Calculated properties

crystal	space group	system	functional	remark	result	lab value
PtNi4	R-3m	(0001)-plane biaxial strain: +2%	PW91	-	electronic density of states near the Fermi level (within about 0.2 eV) 1.676 states/eV per atom; spin polarization P close to the Fermi level -77.53 %; maximum local spin moment 0.747 μ_B	-
SrZnSi3	I4mm	-	LDA+SOC	-	electronic density of states near the Fermi level (within about 0.2 eV) 0.320 states/eV per atom	-
ZrPt2Se6	P-3m1	-1% strain applied along the [1-100] axis	GFN1-xTB (tight binding)	doubtful: it relaxed to a cell whose proportions differ from the given one's by over 8%	electronic density of states near the Fermi level (within about 0.2 eV) 0.538 states/eV per atom; elastic strain energy -1.220 meV per atom; uniaxial stress σ (positive in tension) -1.341 GPa	-
ZrSi4C3Ge2	R3m	under 6 GPa	GFN1-xTB (tight binding)	doubtful: this method may have relaxed the cell to another structure than the given one	electronic density of states near the Fermi level (within about 0.2 eV) 0.447 states/eV per atom	-
Ni2SeS	P-6m2	+5.4% shear strain between [1-100] and [0001]	rSCAN	doubtful: the average over energy may be far from the value at the Fermi level itself, and can even change the other way	electronic density of states near the Fermi level (within about 0.2 eV) 0.633 states/eV per atom	-
Li2AuPtCd4	R3m	-	PBEsol	-	electronic density of states near the Fermi level (within about 0.2 eV) 0.260 states/eV per atom	-
SnGe6C	P3m1	+3% strain applied along the [0001] axis	MS2	-	electronic density of states near the Fermi level (within about 0.2 eV) 0.054 states/eV per atom	-
Mg6SnSb	Amm2	-	LDA	doubtful	electronic density of states near the Fermi level (within about 0.2 eV) 0.395 states/eV per atom	-
TiNb2N3	I4/mmm	fixed HfNb2N3 cell	PBEsol	-	electronic density of states near the Fermi level (within about 0.2 eV) 0.516 states/eV per atom	-
B2 RuAl	Pm-3m	-	LDA	-	electronic density of states near the Fermi level (within about 0.2 eV) 0.749 states/eV per atom; average Fermi velocity 5.834 10⁵ m/s	-
Pd (palladium)	Fm-3m	under 5 GPa	PBE	-	electronic density of states near the Fermi level (within about 0.2 eV) 2.176 states/eV per atom; average Fermi velocity 2.848 10⁵ m/s; isotropically averaged Drude plasma energy 7.242 eV; ρ_0λ averaged over transport directions 4.232 10⁻¹⁶ Ω m²	Pd (Fm-3m) at ambient pressure: plasma energy = 6.5 eV (crystalline, Drude range up to 0.16 eV, damping 0.16 eV, optical)
CeZrNi4	F-43m	+3% uniaxial strain along [111]	LDA	-	electronic density of states near the Fermi level (within about 0.2 eV) 1.506 states/eV per atom; elastic strain energy 6.759 meV per atom; uniaxial stress σ (positive in tension) 5.268 GPa	-
Hf2ZrC3	P-3m1	-	revPBE	-	electronic density of states near the Fermi level (within about 0.2 eV) 0.141 states/eV per atom	-
ZrNbN2	P4/mmm	-	BLYP	-	electronic density of states near the Fermi level (within about 0.2 eV) 0.456 states/eV per atom; average Fermi velocity 7.978 10⁵ m/s	-
TaV2W3	Cmmm	+1.5% strain applied along the [100] axis	LDA	-	electronic density of states near the Fermi level (within about 0.2 eV) 0.751 states/eV per atom; elastic strain energy 2.533 meV per atom; uniaxial stress σ (positive in tension) 3.919 GPa	-
Co2ZrSnH6	Amm2	spins alternating (100) planes	LDA	-	electronic density of states near the Fermi level (within about 0.2 eV) 0.486 states/eV per atom	-